Simulation summary

| crystal | space group | case | theory | remark | result |
|---|---|---|---|---|---|
| FeZnSnO4 | Imma | neutral H interstitial, 28-atom cell, from the pure elements | optPBE-vdW | doubtful: it includes the strain energy of another functional's geometry | E_f 1.16 eV |
| Se2S | P21 | Sb substituting for Se (site 2 of 2), 1 in 24 | PBEsol+D3(BJ) | doubtful | calculated largest E_g near the Fermi energy 0.563 eV |
| Hf₄Rh₃Zn | I4/mmm, #139 | iridium at the rhodium position (14-fold site), 1-in-12 replacement | DFT-PBEsol | - | DOS within ~0.4 eV of E_F 0.728 states/eV per atom |
| Sr₂MgCu₃As₄ | P-4m2, #115 | neutral copper vacancy (5-fold site), simulation box of 40 atoms | r2SCAN+SOC | - | DOS within ~0.4 eV of E_F 0.209 states/eV per atom |
| BaCuCrTe₃ | P2₁/m, #11 | neutral barium vacancy, simulation box of 24 atoms | DFT (r2SCAN) | doubtful: the moment doesn't fit the electron count, so bands are partly filled on this k-mesh | cell spin magnetic moment 10.93 Bohr magnetons; maximum atom-resolved spin moment 3.369 Bohr magnetons |
| MgAl₂Se₄ | R-3m, #166 | 2D slab, layer count 1 | r2SCAN+D4 | - | calculated band gap 1.97 eV |
| Ti₃SiGe₅ | C2, #5 | - | vdW-DF-cx | doubtful: it includes the strain energy of another functional's geometry | formation enthalpy -0.48 eV/atom |
| La3Pt2Cu4 | - | (001) film, about 8 Å thick ({10-11} on the underlying hexagonal axes), with Ag for the outermost Cu | MVS | - | DOS within ~0.2 eV of E_F 0.572 states/eV per atom |
| YNiSn | P31m, #157 | neutral tin on the nickel site (next to 6 Sn and 3 Y), vs. pure elements, 27 atoms/cell | MACE-MPA-0 (machine-learned potential) | - | E_f 2.02 eV |
| A15 Mo₃Pt | Pm-3n, #223 | tin at the platinum position, 1-in-8 replacement | DFT (LDA) | doubtful: it includes the strain energy of another functional's geometry | energy of substitution 0.76 eV |
| Sc₂VC₂ (0 1 0) | C2/c, #15 | 14.5 Å thin film | DFT (r2SCAN) | - | average nearest-neighbor distance ⟨d_NN⟩ 2.083 Å; film thickness measured between the outermost atomic centers 14.21 Å; shortest interatomic distance d_min 1.938 Å |
| Ca₂RhGeSn (0 1 0) | C2/m, #12 | 4.4 Å thin film | HSEsol | doubtful: it includes the strain energy of another functional's geometry | specific surface energy 1.10 J/m² |